Compound; Case; Functional; Remark; Reaction energy to the adsorbed products, relative to the separated reactants [eV]; Reaction energy including product desorption, relative to the separated reactants [eV]
amorphous HfO2 with 6.7 OH per nm²; "reaction O-[C3H9Si]* + LaCp3 → O-La(C5H5)2* + [C3H9Si]C5H5 (LaCp3 = tris(cyclopentadienyl)lanthanum) at a full inhibitor layer of (dimethylamino)trimethylsilane (bound by SiMe3(NMe2) + H* → SiC3H9* + C2H7N; 2.5 per nm²), less one molecule per cell,, 1.19 nm² cell"; optB88-vdW//r2SCAN+rVV10; "not checked against measurements; one patch of a glass that a learned potential made"; -0.69; 0.01